B2SO6 (01-11) (R32); r2SCAN+rVV10 (remark: perhaps lowered by a distortion); surface energy: 0.12 J m⁻²